DFT results

Q: What does HSE06 + spin-orbit coupling give for holes in β′-MoO3 in P21/c?
A: The Seebeck coefficient S at T = 600 K and doping concentration 1e+18 cm⁻³ is 773 μV/K, the Seebeck coefficient S at T = 600 K and doping concentration 1e+19 cm⁻³ is 574 μV/K, the Seebeck coefficient S at T = 600 K and doping concentration 1e+20 cm⁻³ is 376 μV/K and the Seebeck coefficient S at T = 600 K and doping concentration 1e+21 cm⁻³ is 178 μV/K.

Q: What does r2SCAN give for SrAl₂O(BO₃)₂ in R32?
A: The optical dielectric constant is 2.37, the ionic part of the relative permittivity is 2.91, the refractive index is 1.54, the Δn is 0.068, the sub-bandgap reflectance is 0.045 and the electronic polarizability is 12.5 Å³ per formula unit.